Simulation summary

| crystal | space group | case | functional | remark | result |
|---|---|---|---|---|---|
| Hf0.5Zr0.5O2 (monoclinic, P21/c) | - | clamped to the polar phase's (111) plane at +1% biaxial strain, in its own lowest orientation, one quasi-random Hf16Zr16O64 cell | LDA | not checked against measurements | smallest of the three pseudocubic lattice parameters 4.883 Å; intermediate pseudocubic lattice parameter 5.027 Å; longest pseudocubic lattice parameter 5.259 Å |
| perovskite (BaTiO3)_8 containing 3 substitutional Hf at Ti positions | - | one quasi-random cell, stress-free, space group Cm, pseudocubic axes a ≤ b ≤ c, single domain at 0 K and fixed strain | LDA | the same calculation in r2SCAN+rVV10 missed its lab check; the cell is polar, so this may be a frozen ferroelectric's response | static relative permittivity εr (lowest principal value) 39.8; second-largest eigenvalue of the total (electronic + ionic) dielectric tensor 50.0; static relative permittivity εr (maximum principal value) 53.5 |
| isolated system of one neutral copper atom and one neutral selenium atom | - | lowest electronic state found | scalar-relativistic r²SCAN | - | energy of the highest occupied orbital at an internuclear distance of 2 Å -5.23 eV |
| decomposition SiHF3* → SiHF2* + F* over Ni-terminated δ-Ni2Si(100), indexed with b < a < c | - | - | RPBE//rev-vdW-DF2 | it probably has a faster way to split | barrier height from the adsorbed reactant to the transition state 0.86 eV; apparent activation barrier, referenced to the gas-phase reactant 0.43 eV |
| amorphous-phase Ga2O3 | - | O atom (bonded to 3 Ga; 2.77 Å from the defect) (the higher in coupling of 2 such) at an O vacancy holding one H (charge +1; as H on metal; the missing O was bonded to 4 Ga; nearest metals Ga at 1.8 Å, Ga at 2.1 Å, Ga at 2.2 Å, Ga at 2.3 Å and Ga at 3.4 Å) | LAK on r²SCAN geometries | such values missed their lab check; a learned potential made the glass | ¹⁷O C_Q 5.12 MHz |
| α-quartz SiO2 | No. 154 | O-site C, in its lowest form at each charge | HSE06 | the supercell may bias an open shell's anisotropy; not checked against measurements | variation in defect formation energy with Fermi level at the top of the valence band, charge state -1, isotropic volume change of -1.5% 29 meV; variation in defect formation energy with Fermi level at the top of the valence band, charge state -1, isotropic volume change of +1.5% -31 meV; E_form(ε_biax = -2%) − E_form(ε_biax = 0), (001) plane, q = -1, EF = EV 90 meV; E_form(ε_biax = +2%) − E_form(ε_biax = 0), (001) plane, q = -1, EF = EV -107 meV; change in defect formation energy at -1% strain under uniaxial stress along [100] for charge state -1, most favorable orientation, Fermi level at the VBM 8 meV; change in defect formation energy at +1% strain under uniaxial stress along [100] for charge state -1, most favorable orientation, Fermi level at the VBM -52 meV |
| amorphous In-Ga-Zn oxide (In:Ga:Zn = 2:2:1) | - | In atom (bonded to 5 O; 3.19 Å from the defect) at interstitial H (charge -1; as a hydroxyl; nearest metals In at 2.5 Å, In at 2.7 Å, Ga at 2.8 Å, In at 2.8 Å and In at 2.9 Å) | r²SCAN | not checked against measurements; a learned potential made the glass; metals trap two of the electrons, and in HSE06 such forms are almost never as stable as charge +1; without the cell's charged background, about 0.2 eV higher per unit of positive charge; with the core hole its sign may differ | In 1s binding energy shift in the initial-state approximation, relative to the In mean in the pristine film -0.20 eV; In 1s binding energy shift in the initial-state approximation, relative to the same atom without the defect -0.41 eV |
| dissociative electron capture by gaseous TaCl4I to give TaCl4 + I⁻ | - | - | ωB97M-V//ωB97X-D3(BJ) | not checked against measurements | thermochemical onset at 0 K -1.00 eV |
| A-type La2O3 | - | La-site Cr, in its lowest form at each charge | r²SCAN | not checked against measurements | (+/0) donor level above the valence band 2.46 eV; shift per unit pressure of the (+1/0) defect level measured from the valence band edge, ET − EV -17 meV/GPa; pressure coefficient of the (+1/0) transition level relative to the conduction band, as depth below the CBM 19 meV/GPa |
| vacancy-compensated Sr-doped Pca2₁ ZrO2, Sr on 3.12% of cation sites and vacancies on 1.56% of O sites | - | clamped to the polar phase's (001) plane at -2% biaxial strain, in its own lowest orientation, one quasi-random Zr31SrO63 cell | HSE06 on r²SCAN+rVV10 geometries | not checked against measurements | ΔE_HOMO relative to the polar Pca2_1 film, aligned at the anions -0.04 eV; CBO with respect to the polar Pca21 film, aligned at the anions -0.07 eV |
| gas-phase reaction cyclo[C(C(CH2)(CH3))CHCHC(CH3)CHCH] → cyclo[C(C(CH2)(CH3))CHCHC(CH2)CHCH] + H | - | - | ωB97M(2)//PBE0-D3(BJ) | not checked against measurements | molar reaction enthalpy at 298 K 376.2 kJ mol⁻¹ |
| bare Cu(111) | - | Mo(CO)6 adsorbed, 0.88 nm² cell, gas at 10 Pa | transition-state theory on r²SCAN+rVV10 | - | log10 θeq of the intact molecule at 250 °C, neglecting reactions -7.1 |
| In-Bi compound In5Bi3 | No. 140 | r2SCAN structure | HSE06 + Boltzmann transport with a constant mean free path | not checked against measurements; without dispersion, so weakly bound layers or chains may lie too far apart | transverse orbital magnetoresistance ratio averaged over three axes for field times mean free path of 100 T nm 11 %; transverse orbital magnetoresistance ratio averaged over three axes for field times mean free path of 1000 T nm 200 %; orbital LMR at B × MFP = 100 T nm (mean of three axes) 6.2 %; orbital LMR at B × MFP = 1000 T nm (mean of three axes) 62 % |
| the gas-phase ion-pair formation e⁻ + MnI(CO)2 → MnI(CO)⁻ + CO⁺ + e⁻ | - | - | ωB97M-V//ωB97X-D3(BJ) | not checked against measurements; spin-contaminated | thermochemical onset at 0 K 13.62 eV |
| gaseous SnCl3(NMe2)⁺ | - | doublet, cation of: trichloro(dimethylamido)tin | ωB97X-D3(BJ) | - | Hirshfeld atomic charge of Sn 0.66 e; Hirshfeld charge per Cl atom -0.07 e; Hirshfeld (stockholder) charge on the dimethylamido moiety 0.52 e; spin population (Hirshfeld) of the tin atom 0.03; Hirshfeld spin on each Cl 0.01; Hirshfeld spin population on the dimethylamido ligand 0.97 |
| short-circuited TiN(001)/wurtzite Al0.67Sc0.33N(0001)/TiN(001) capacitor | - | 8 cation planes thick, ordered alloy with zigzag chains of the rarer cation, rock-salt TiN strained to fit the film, abrupt single-domain model | r²SCAN+rVV10 | not checked against measurements; the electrode is strained by up to 5.6%; a band edge is near the Fermi level in r2SCAN+rVV10, so carriers may spill into the film | internal electric field along the film normal (positive along the polarization) -6.1 MV/cm |
| non-crystalline In–Ga–Zn oxide with [In]:[Ga]:[Zn] = 2:1:1 | - | O atom (bonded to 2 In and 1 Ga; 3.73 Å from the defect) at an O vacancy (charge 0; the missing O was bonded to 2 In and 1 Ga; nearest metals Ga at 1.6 Å, In at 1.9 Å, In at 2.6 Å, Zn at 2.7 Å and Zn at 2.9 Å) | r²SCAN | not checked against measurements; a learned potential made the glass; with the core hole its sign may differ | O 1s binding energy shift in the initial-state approximation, relative to the O mean in the pristine film 0.21 eV; O 1s binding energy shift in the initial-state approximation, relative to the same atom without the defect 0.05 eV |
| H2 adsorbed on Ru(0001) with an I precoverage of 5.9 nm⁻² | - | 1.02 nm² cell | RPBE//rev-vdW-DF2 | the same calculation in rev-vdW-DF2 missed its lab check on clean surfaces | adsorbate binding energy (negative = attractive) -0.19 eV |
| ZrO2:(Al,Ta) in the polar Pca2₁ phase, on 3.12% and 3.12% of cation sites respectively | - | stress-free, one quasi-random Zr30AlTaO64 cell | PBEsol | not checked against measurements | average ion-clamped dielectric constant ε∞ 5.49 |
| fluorosilicate glass (SiOF) with 7 atomic percent fluorine (model composition Si36F8O68) | - | reaction Si-O + H2O → Si-OH + H-O of one molecule with one Si-O bond, at one 1.62 Å bond picked as typical, with the attacked Si bonded to 4 O, and the leaving O to 2 Si at an angle of 135° to the bond | rev-vdW-DF2 on r²SCAN+rVV10 geometries | the same calculation in r2SCAN+rVV10 missed its lab check on reaction energies; the glass is a bond-switching model | energy of the product minus that of the free molecule plus the empty glass 0.43 eV |
| TiSi2 (titanium silicide) | No. 70 | 0.2 at.% excess Ti, with a the shortest axis and c the longest | PBEsol + dilute-defect thermodynamics | the same calculation in r2SCAN missed its lab check on diffusion in compounds; a lower path may exist | Q_eff for b-axis diffusion via divacancies at 300 °C, E_f + Em 7.03 eV |
| ZnInGaO4 (zinc indium gallium oxide) | No. 160 | Ga-site Y | HSE06 | - | nearest-neighbor Y-O distance (charge state 0) 2.11 Å; Δr(Y) from the lattice site, q = 0 0.05 Å |
| decomposition of *CCCC to *CCC and *C over PtSi(011) with Si termination (axis convention b < a < c) | - | - | rev-vdW-DF2 | this method missed its lab check; the surface itself rearranges | barrier height from the adsorbed reactant to the transition state 2.91 eV |
| Co/Si-terminated CoSi(100) with one Co atom 3.0 Å below the surface replaced by Mg | - | - | r²SCAN+rVV10 on rescaled rev-vdW-DF2 geometries | the same calculation in rev-vdW-DF2 missed its lab check on pure metals; the slab may have a lower magnetic state; the clean slab may be magnetic | formation energy of substitutional Mg on the Co site, referenced to solid Mg and ferromagnetic solid Co 1.83 eV |
| gas-phase reaction MoF6 + SiH3NHSiH3 → Mo(N(SiH3)2)F5 + HF | - | second reactant: a molecular model of an imide bridge; surface modeled: silicon nitride | r²SCAN-D4//ωB97X-D3(BJ) | not checked against measurements | activation enthalpy at 298 K relative to the separated reactants on the singlet surface 74.8 kJ mol⁻¹ |
| reaction Ni(Me-amd)2(g) + SiH2I2(g) → NiSi(s) + 2 HMe-amd(g) + I2(g) | - | HMe-amd: N,N'-dimethylacetamidine, Me-amd: N,N'-dimethylacetamidinate | ωB97M-V with measured sublimation enthalpies and rev-vdW-DF2's formation energy of the solid | this method missed its lab check | ΔH(298 K) of reaction -1.27 eV |
| (Zn, Si)-codoped w-Al0.75Sc0.25N with Zn on 4.17% and Si on 4.17% of cation sites | - | stress-free, one quasi-random Al32Sc12Si2Zn2N48 cell, single domain | r²SCAN+rVV10 | - | clamped-ion contribution to the piezoelectric constant e33 -0.53 C m⁻²; ionic contribution to the piezoelectric coefficient e33 2.73 C m⁻²; C33 at fixed internal atomic coordinates 394 GPa |
| gas-phase SiH2Cl2···AlCl3 adduct formed prior to ligand exchange to SiHCl3 and AlHCl2 | - | singlet | ωB97X-D3(BJ) | - | r(Al–H) for the bond made in the reaction 3.27 Å; MBO(Al–H) for the bond formed during the reaction 0.00 |
| tetragonal P42/nmc HfO2 with Sr substituting 6.25% of the cation sites and charge-compensating vacancies on 3.12% of the O sites | - | clamped to the polar phase's (111) plane at -2% biaxial strain, in its own lowest orientation, one quasi-random Hf30Sr2O62 cell | r²SCAN+rVV10 | this method missed its lab check; the tetragonal cell is distorted, and is tetragonal only on average | mean static dielectric constant at fixed strain 26.3; static relative permittivity perpendicular to the film plane, strain held fixed, 4-fold axis inclined about 55° to the normal 27.3; lowest eigenvalue of the clamped static dielectric tensor 23.8; middle principal static relative permittivity at fixed strain 27.1; highest principal static k value at fixed strain 28.1 |
| interstitial H at the metastable form of the coincidence interface of Si-terminated NiSi2(111) with N-terminated TiN(111) | - | one solute atom per 0.88 nm², matched at 7:12 surface cells, rotated by 10.9°, TiN strained by -2.8% and -2.8% | RPBE | not checked against measurements; an idealized interface, with no sites tried inside the TiN; the clean interface may be only metastable | ground-state-site segregation energy from an interstitial site in bulk NiSi2 (negative if energetically favourable) -1.59 eV |
| Me-amd* + N2H4* → HMe-amd* + NH2NH* on the Rh(111) surface | - | HMe-amd: N,N'-dimethylacetamidine, Me-amd: N,N'-dimethylacetamidinate | harmonic transition-state theory on RPBE//rev-vdW-DF2 | - | common logarithm of the rate constant of the forward reaction in s⁻¹ per site, at 200 °C and unit coverages 1.8; common logarithm of the rate constant of the forward reaction in s⁻¹ per site, at 300 °C and unit coverages 3.3; common logarithm of the rate constant of the forward reaction in s⁻¹ per site, at 400 °C and unit coverages 4.4; log10(k_rev/s⁻¹) at 300 °C, per site at unit coverages 6.3 |
| MoP (molybdenum phosphide) | No. 187 | suspended (10-10)-oriented film, 1.12 nm in thickness,, 8 atomic layers, unlike faces with the top one P-terminated, with 9.7 F atoms/nm² adsorbed in an ordered layer on the top face | PBEsol on rescaled r²SCAN geometries | - | density of states at the Fermi energy per conductor atom 0.540 states/(eV atom) |